Calculated properties

BiInNbTe5 (P1)
functional: r2SCAN+rVV10
volumetric mass density: 6.60 g/cm^3
energy above the convex hull of competing phases: 34 meV/atom
atomization energy per atom: 3.45 eV/atom

BiRuF7 (P-1)
functional: r2SCAN+rVV10
ΔE_f: -2.27 eV/atom

NiScRhO5 (Cc)
functional: HSE06
ΔE_f: -1.70 eV/atom

Cd2Mn3O8 (C2/m)
functional: r2SCAN
G: 57 GPa
E: 153 GPa

TaOsSi (Pnma)
functional: r2SCAN
ΔE_f: -0.61 eV/atom

ScZr2NbFe8 (P3m1)
functional: r2SCAN+DMFT at 600 K with a fixed double counting, paramagnetic
DMFT gap in the paramagnetic phase: 0.0 eV
maximum instantaneous local moment along a single axis (DMFT): 1.97 μB
largest long-lived local moment along one axis in paramagnetic DMFT: 0.80 μB

Cu2Mg3O5 (C2/m)
functional: r2SCAN+U
maximum on-site magnetic moment: 0.65 μB
energy gain of the FM state over the most stable alternative spin configuration: -67 meV per magnetic atom

ScW (P2/c)
functional: r2SCAN
remark: the magnetic order is undecided
net magnetization: 0.00 Bohr magnetons per atom

Co5AlSi2(01-18) (R-3m)
functional: r2SCAN
surface formation energy: 2.00 J m-2

Ni2Pd4Te (P4/mmm), double counting: fixed, bands: pbesol, kelvin: 600
functional: PBEsol+DMFT at 600 K with a fixed double counting
relative DMFT spectral weight of the magnetic ions at the poorer gap edge (taken as 0 for no gap or a gap set by a wide band): 0.00 %

Sr2LaTaO6 (P21/c)
functional: r2SCAN
volumetric mass density: 6.52 g/cm^3
energy above the convex hull of competing phases: 5 meV/atom
atomization energy per atom: 6.62 eV/atom

Y2MoO5 (P4/m)
functional: HSE06
computed energy gap: 1.38 eV

Pd8Pb (I4/mmm), double counting: fixed, bands: r2scan, kelvin: 600
functional: r2SCAN+DMFT at 600 K with a fixed double counting
relative DMFT spectral weight of the magnetic ions at the poorer gap edge (taken as 0 for no gap or a gap set by a wide band): 0.00 %

Si3As2Se3 (P21)
functional: r2SCAN+rVV10
computed lowest direct bandgap: 2.01 eV

Ag2ScCl7 (P-1)
functional: r2SCAN+rVV10
ΔE_f: -1.29 eV/atom

Na2SrGe (Fm-3m)
functional: r2SCANh
ΔE_f: -0.18 eV/atom

GeMo2N4 (Aea2)
functional: r2SCAN
cell volume per atom: 11.5 A^3/atom

Ni5Zn (Pmmn)
functional: r2SCAN
cell volume per atom: 10.9 A^3/atom

CuGaMo2O8 (P2/c)
functional: r2SCAN
volumetric mass density: 5.90 g/cm^3
atomization energy per atom: 5.29 eV/atom

Mn2CuAl3 (P4/mmm)
functional: r2SCAN
bulk modulus B: 111 GPa

SrCrTiO6 (P-1)
functional: r2SCAN
ΔE_f: -2.75 eV/atom

C3Sb5As (P-1)
functional: r2SCAN+rVV10
net magnetization: 0.00 Bohr magnetons per atom

BaCo4N2 (P-1)
functional: r2SCAN
remark: the magnetic order is undecided
maximum on-site magnetic moment: 1.98 μB
magnetization: 0.88 T
magnitude of the spin polarization at the Fermi level: 35 %
energy gain of the FM state over the most stable alternative spin configuration: 1 meV per magnetic atom

zinc thiogallate(0001) (R3m)
functional: r2SCAN
surface formation energy: 0.12 J m-2

NiPd4Se (Cmmm)
functional: a learned potential, on a structure that the potential relaxed and DFT didn't
mean atomic volume of the structure optimised with a machine-learned potential and not with DFT: 15.13 A^3/atom
ΔE_f with both energy and relaxation from an ML potential instead of DFT: -0.098 eV/atom
MLIP energy above competing phases (MLIP-relaxed structure, no DFT relaxation): 76 meV/atom

ordered Mg0.4Cd0.6S (Cmc21)
functional: r2SCAN+rVV10
net magnetization: 0.00 Bohr magnetons per atom

MnAlGe2 (Cmcm)
functional: r2SCAN
net magnetization: 0.00 Bohr magnetons per atom

Nd2TiVO6 (P2/c)
functional: r2SCAN
bulk modulus B: 177 GPa

InAlNbTe5 (P-1)
functional: r2SCAN+rVV10
volumetric mass density: 5.57 g/cm^3
energy above the convex hull of competing phases: 28 meV/atom
atomization energy per atom: 3.68 eV/atom
N(E_F): 0.12 per eV per atom

silicon carbide (R-3m)
functional: r2SCAN+rVV10
ΔE_f: 0.06 eV/atom
expt.: SiC (phase not stated): formation enthalpy = -65.3 kJ/mol, or -0.338 eV/atom (298 K)

Sr3CoNbN4 (C2/c)
functional: r2SCAN
cell volume per atom: 17.9 A^3/atom

Li3Be2(PO4)F4(3-1-21) (R3)
functional: r2SCAN
surface formation energy: 0.90 J m-2